Computed values

r²SCAN+rVV10 gives wurtzite AlN with In on 16.7% of the cation sites ((0001) film at -3% biaxial strain, one quasi-random Al40In8N48 cell) (remark: not checked against measurements) a lattice constant a of 3.077 Å and a lattice constant c of 5.188 Å. rev-vdW-DF2 predicts that benzene adsorbed on bare Ir(111) (coverage 0.98 per nm², intact) (remark: the same calculation in r2SCAN+rVV10 missed its lab check) has an adsorption energy (negative if bound) of -2.06 eV. LC-ωPBE-D3(BJ)/SMD//B3LYP-D4 with no outer waters gives the aqueous equilibrium [Y(H2O)8]³⁺ + HPO4²⁻ ⇌ [Y(HPO4)(H2O)8]⁺ (ligand, in any protonation state: phosphate) (remark: the same calculation in ωB97M-V/SMD missed its lab check; the method's mean absolute error on like measurements is 8.8 log units) a log10 of the binding constant at 25 °C of 11.6. DFT (r2SCAN) predicts that a Ga atom (bonded to 4 O at 1.79 to 1.88 Å) (the higher in coupling of 2 such) in amorphous phase of In-Ga-Zn-O with 2:3:1 cation stoichiometry (pristine, quenched model 2) (remark: such values missed their lab check; a learned potential made the glass) has a quadrupole coupling C_Q of ⁷¹Ga of -22.8 MHz and a field-gradient asymmetry η of 0.65. DFT (r2SCAN) gives O_N in β-silicon nitride (2c site, 3-fold coordinated by silicon, average site–Si distance 1.73 Å) a Bader charge of the O atom (defect charge +1) of -1.73 e and a Bader charge of the O atom (defect charge -1) of -1.69 e. HSE06 on r²SCAN geometries predicts that a Zn atom (bonded to 3 O; to 4 O without the defect; 2.49 Å from the defect) at an O vacancy (charge 0; the missing O was bonded to 4 Zn; nearest metals Zn at 1.4 Å, Zn at 1.7 Å, Zn at 2.1 Å, Zn at 2.5 Å and Zn at 3.6 Å) in amorphous In-Zn-O with In:Zn = 1:5 (remark: such values missed their lab check; a learned potential made the glass) has a quadrupole coupling C_Q of ⁶⁷Zn of 47.0 MHz. r²SCAN-D4//ωB97X-D3(BJ) predicts that the reaction Zr(OH)4(g) → Zr(OH)3(g) + OH(g) (remark: not checked against measurements) has a bond dissociation energy at 0 K of 5.24 eV. r²SCAN+rVV10 gives the band of the Si-F stretch of F bonded to Si (the lower in wavenumber of 2 such; one mode per cell) on α-quartz SiO2(0001) with 9.7 F per nm² (A_cell = 1.4 nm²) (remark: not checked against measurements) an infrared intensity (per cell, field normal to the surface) of 130 km/mol.